* non-crystalline HfO$_2$ with 6.7 surface OH groups per square nanometer, reaction [C4H4N]* + Hf(NMe2)4 → NMe2* + [C4H4N]Hf(NMe2)3 (Hf(NMe2)4 = tetrakis(dimethylamido)hafnium) at a full inhibitor layer of pyrrole (bound by pyrrole + OH* → C4H4N* + H2O; 3.3 per nm²), less one molecule per cell,, 1.19 nm² supercell, gas pressure 10 Pa: transition-state theory on ωB97M-V//r2SCAN+rVV10 (remark: not checked against measurements; from a constrained structure, not a true saddle; one patch of a glass that a learned potential made; the products lie above the transition state; with estimated vibrations) log10 of the rate constant of the reaction from the adsorbed state in s⁻¹ (250 °C) 2.6